First-principles data

PdCdCu₃ [No. 15] was studied in r2SCAN, where its average distance from the Cd site to its 12 nearest neighbors equals 2.708 Å.